Mg<sub>2</sub>VI<sub>6</sub> (C2/m, No. 12) by r2SCAN+rVV10 -> volume 33.6 Å³/atom
CoNiCu<sub>3</sub> (11-20) (R3m, No. 160), t<sub>film</sub> = 6.2 Å by r²SCAN -> surface energy 2.12 J/m2
Pt<sub>5</sub>Au (P4/mmm, No. 123), Ni replacing Pt (Ni<sub>Pt</sub>) (site 3 of 3), Ni doping level: 5% by r²SCAN (remark: doubtful) -> density of states within about 0.4 eV of the Fermi level 1.193 states/eV per atom
LaRh<sub>6</sub>Ge<sub>4</sub> (P-6m2, No. 187), neutral N at an interstitial site (N<sub>i</sub>), 33 atoms per supercell by rev-vdW-DF2 -> density of states within about 0.4 eV of the Fermi level 0.434 states/eV per atom
Pb<sub>6</sub>S<sub>2</sub>SeTe<sub>3</sub> (C2/m, No. 12) by r²SCAN -> volume 31.0 Å³/atom
Ta<sub>7</sub>Mo (100) (I4/mmm, No. 139), t<sub>film</sub> = 9.2 Å by SevenNet-0 (machine-learned potential) -> surface energy 2.36 J/m2
antiperovskite Sc<sub>3</sub>InN (Pm-3m, No. 221), Sr replacing In (Sr<sub>In</sub>), 1 in every 8 substituted by SG4 -> substitution energy 5.99 eV
Mg4TeSeS10 (P-1, triclinic) by GGA-PBEsol (remark: doubtful: the cell and its end members may not have kept one structure) -> energy of mixing from Mg2TeS5 and Mg2SeS5 in the C2/c structure -1.135 meV/atom
BeZnS<sub>2</sub> (Cm, No. 8) by GGA-PBEsol (remark: doubtful) -> mean electron effective mass 0.39 m_e
SnGe<sub>3</sub> (10-10) (R-3, No. 148), t<sub>film</sub> = 9.0 Å by r2SCAN+rVV10 (remark: doubtful) -> density of states within about 0.2 eV of the Fermi level 0.277 states/eV per atom
La<sub>2</sub>FePdO<sub>6</sub> (11-20) (R-3, No. 148), t<sub>film</sub> = 8.5 Å by r2SCAN+rVV10 (remark: not the ground state) -> net magnetic moment 0.40 μB/atom
Ba<sub>2</sub>Sn<sub>3</sub>O<sub>8</sub> (110) (C2/m, No. 12), t<sub>film</sub> = 5.7 Å by HSE12 -> ionization energy 6.13 eV